First-principles data

F interstitial diffusion within the plane of the Σ5 (310)[001] symmetric tilt GB in CsCl-type RhAl
functional: DFT-r2SCAN
remark: not checked against measurements
energy change on moving the defect from bulk RhAl to the boundary (negative if energetically favourable): -3.08 eV